First-principles data

crystal; system; method; remark; result
clean (-111)-oriented monoclinic ZrO2 surface; N atom (bonded to H, C and Si, and to Zr of the surface) of intact adsorbed SiH2(NHtBu)2, adsorption density 0.75 nm⁻²; PBEsol ΔSCF on r2SCAN+rVV10 geometries; its lab check passed, but had no case like this; N 1s core-level binding energy (CLBE, from the surface's pre-adsorption vacuum level, aligned to one measured peak) 403.66 eV
clean Pd(111); "N atom (in NH2; bonded to 2 H, and to 2 Pd of the surface) of the adsorbed product of the step NH3 → NH2* + H* (NH3 dissociates at a bond to H), adsorption density 0.95 nm⁻²"; RPBE ΔSCF on r2SCAN+rVV10 geometries; the product may have lower forms; N 1s core-level binding energy (CLBE, Fermi-level reference, aligned to one measured peak) 397.80 eV
AlN(10-10), with one F on each top Al and one H on each top N; N atom (bonded to 2 C and Hf, and to Al of the surface) of intact adsorbed Hf(NMe2)4, coverage 1.08 per nm²; HSE06 ΔSCF on r2SCAN+rVV10 geometries; its lab check passed, but had no case like this; "N 1s core-level binding energy (CLBE, from the surface's pre-adsorption vacuum level, aligned to one measured peak) 404.16 eV; E_B(N 1s) − E_B(substrate N 1s) 0.59 eV"
OH-terminated anatase TiO2(001) (4.7 terminal OH nm⁻²); "N atom (bonded to 2 C and Hf, and to Ti of the surface; one of 2 alike) of intact adsorbed Hf(NMe2)4, adsorption density 0.78 nm⁻²"; HSE06 ΔSCF on r2SCAN+rVV10 geometries; "its lab check passed, but had no case like this; the real surface's full reconstruction is left out; at best metastable, as a reacted form is lower"; N 1s core-level binding energy (CLBE, from the surface's pre-adsorption vacuum level, aligned to one measured peak) 403.50 eV
amorphous HfO2 surface at a coverage of 6.7 OH per nm²; "N atom (in C4H12HfN2; bonded to 2 C and Hf) of the adsorbed product of the step O-H* + O-Hf(NMe2)3* → (O)2Hf(NMe2)2* + HNMe2 (earlier: Hf(NMe2)4 binds at O-H and loses NMe2 as HNMe2), adsorption density 0.84 nm⁻²"; r2SCAN ΔSCF on r2SCAN+rVV10 geometries; "its lab check passed, but had no case like this; one small patch, and a learned potential made the glass; the product may have lower forms"; N 1s core-level binding energy (CLBE, from the surface's pre-adsorption vacuum level, aligned to one measured peak) 402.05 eV
amorphous Si3N4 slab with 4.3 F/nm² and 4.3 NH/nm² on its surface; "surface N atom (bonded to H and 2 Si, and to Al of the adsorbate; 0.8 Å below the adsorbate-free surface's top heavy atom) beside intact adsorbed AlMe2Cl, adsorption density 0.86 nm⁻²"; r2SCAN ΔSCF on r2SCAN+rVV10 geometries; "its lab check passed, but had no case like this; one small patch, and a learned potential made the glass; the surface is metastable, as it has a lower form"; "N 1s core-level binding energy (CLBE, from the surface's pre-adsorption vacuum level, aligned to one measured peak) 403.70 eV; E_B(N 1s) − E_B(substrate N 1s) 0.89 eV; initial-state N 1s chemical shift referenced to the substrate signal 0.63 eV; final-state (screening) contribution to the N 1s binding energy shift from the substrate line 0.26 eV"
α-cristobalite SiO2(101) with 4.9 single silanols per nm²; "N atom (in a molecule with no bond to the surface; bonded to H and 2 C; accepting an H bond from O, donating an H bond to O) of intact adsorbed HNEtMe, coverage 0.61 per nm²"; PBEsol ΔSCF on r2SCAN+rVV10 geometries; "its lab check passed, but had no case like this; at best metastable, as a reacted form is lower"; N 1s core-level binding energy (CLBE, from the surface's pre-adsorption vacuum level, aligned to one measured peak) 405.50 eV
bare C54-phase TiSi2(001); N atom (bonded to C and W) of intact adsorbed W(NtBu)2(NMe2)2, adsorption density 0.64 nm⁻²; r2SCAN ΔSCF on r2SCAN+rVV10 geometries; "its lab check passed, but had no case like this; the thin slab distorts; the surface is metastable, as it has a lower form; partly dissociated, with a bond stretched by over 18%; a bond of the surface opens"; N 1s core-level binding energy (CLBE, Fermi-level reference, aligned to one measured peak) 396.54 eV
hydroxylated β-Ga2O3(010) at a terminal OH coverage of 5.8 nm⁻² and a bridging OH coverage of 5.8 nm⁻²; "N atom (in C4H12N2Sn; bonded to 2 C and Sn; one of 2 alike) of the adsorbed product of the step O-H* + O-Sn(NMe2)3* → (O)2Sn(NMe2)2* + HNMe2 (earlier: Sn(NMe2)4 binds at O-H and loses NMe2 as HNMe2), adsorption density 0.73 nm⁻²"; HSE06 ΔSCF on r2SCAN+rVV10 geometries; "its lab check passed, but had no case like this; the product may have lower forms"; N 1s core-level binding energy (CLBE, from the surface's pre-adsorption vacuum level, aligned to one measured peak) 402.43 eV
bare GaN(10-10); "surface N atom (bonded to 3 Ga, and to Mg of the adsorbate; level with the adsorbate-free surface's top heavy atom) beside intact adsorbed MgCp2, coverage 1.01 per nm²"; PBEsol ΔSCF on r2SCAN+rVV10 geometries; "its lab check passed, but had no case like this; partly dissociated, with a bond stretched by over 18%"; "N 1s core-level binding energy (CLBE, from the surface's pre-adsorption vacuum level, aligned to one measured peak) 401.61 eV; E_B(N 1s) − E_B(substrate N 1s) -0.47 eV"
clean Ir(111); "N atom (in C8H24N4Ta; bonded to 2 C and Ta; one of 2 alike) of the adsorbed product of the step Ta(NMe2)5 → Ta(NMe2)4* + NMe2*, adsorption density 0.98 nm⁻²"; r2SCAN ΔSCF on r2SCAN+rVV10 geometries; "its lab check passed, but had no case like this; the product may have lower forms; a charge-transfer final state, so the main line may lie higher"; N 1s core-level binding energy (CLBE, Fermi-level reference, aligned to one measured peak) 397.89 eV
amorphous Ta2O5 between TiN(001) electrodes; "N atom (bonded to 6 Ti at 2.11 to 2.13 Å; 4.2 Å into the electrode from the electrode's outer plane) in a stack"; LAK ΔSCF on r2SCAN geometries; "atoms' shifts narrowly missed their lab check; one small model of the interface"; "N 1s core-electron binding energy (CEBE) from the Fermi level, with one-line calibration to experiment 397.08 eV; ΔE_B(N 1s) relative to the mean line inside the electrode -0.02 eV"
amorphous InGaZnO4 surface at a coverage of 6.9 OH per nm²; "N atom (in C12H33N4Zr; bonded to 2 C and Zr, and to Ga of the surface) of reacted Zr(NEtMe)4 (turned into C12H33N4Zr (with H from the slab, on Ga and O)), adsorption density 0.43 nm⁻²"; r2SCAN ΔSCF on r2SCAN+rVV10 geometries; "its lab check passed, but had no case like this; one small patch, and a learned potential made the glass; the surface is metastable, as it has a lower form; other products may be lower"; N 1s core-level binding energy (CLBE, from the surface's pre-adsorption vacuum level, aligned to one measured peak) 402.98 eV
TiN(111), with a full layer of O in the places of the next N, and H on one O in three; "N atom (in C11H24HfN3, which has no bond to the surface; bonded to H, 2 C and Hf; donating 2 H bonds to O) of reacted HfCp(NMe2)3 (turned into C11H24HfN3 (with H from the slab, with no bond to the surface)), coverage 0.62 per nm²"; PBEsol ΔSCF on r2SCAN+rVV10 geometries; "its lab check passed, but had no case like this; an idealized termination; other products may be lower; the hole is probably overscreened in this small cell; a charge-transfer final state, so the main line may lie higher"; "N 1s core-level binding energy (CLBE, Fermi-level reference, aligned to one measured peak) 401.45 eV; E_B(N 1s) − E_B(substrate N 1s) 4.02 eV"
hydroxylated hexagonal La2O3(0001), with 10.0 OH per nm²; "N atom (in C6H18N3Ta; bonded to 2 C and Ta; N-C 1.44 to 1.45 Å, N-Ta 2.04 Å) of the adsorbed product of the step O-H* + O-Ta(NMe2)4* → (O)2Ta(NMe2)3* + HNMe2 (earlier: Ta(NMe2)5 binds at O-H and loses NMe2 as HNMe2), coverage 0.83 per nm²"; r2SCAN ΔSCF on r2SCAN+rVV10 geometries; "its lab check passed, but had no case like this; one of several forms of this termination; the surface is metastable, as it has a lower form; the product may have lower forms; a little less sure, as it converged slowly"; N 1s core-level binding energy (CLBE, from the surface's pre-adsorption vacuum level, aligned to one measured peak) 401.22 eV
bare GaAs(110) surface; "N atom (in C6H18N3Ti; bonded to 2 C and Ti; one of 2 alike) of the adsorbed product of the step Ti(NMe2)4 → Ti(NMe2)3* + NMe2*, adsorption density 0.74 nm⁻²"; PBEsol ΔSCF on r2SCAN+rVV10 geometries; "its lab check passed, but had no case like this; the product may have lower forms; less sure, as electrons probably drifted into a level that the hole pulls down"; N 1s core-level binding energy (CLBE, from the surface's pre-adsorption vacuum level, aligned to one measured peak) 403.56 eV
clean Ti(0001); "N atom (in C2H6N; bonded to 2 C, and to 2 Ti of the surface) of reacted SiMe2(NMe2)2 (split into C4H10NSi (on Ti), 2 × H (on Ti) and C2H6N (on Ti)), adsorption density 0.84 nm⁻²"; RPBE ΔSCF on r2SCAN+rVV10 geometries; "its lab check passed, but had no case like this; other products may be lower"; N 1s core-level binding energy (CLBE, Fermi-level reference, aligned to one measured peak) 398.57 eV
TaN(001)/a-SiO2/TaN(001) stack with 4.0 extra O atoms per nm²; "added N atom (bonded to 1 Si at 1.69 Å and 1 Ta at 1.78 Å with an angle of 129°; 2.0 Å into the amorphous SiO2 from the electrode's outer plane) at interstitial N (2.0 Å into the amorphous SiO2 from the electrode's outer plane) in a stack"; r2SCAN ΔSCF; "atoms' shifts narrowly missed their lab check; one small model of the interface; atoms move off their sites"; "N 1s core-electron binding energy (CEBE) from the Fermi level, with one-line calibration to experiment 395.94 eV; ΔE_B(N 1s) relative to the electrode-interior average without the defect -2.10 eV"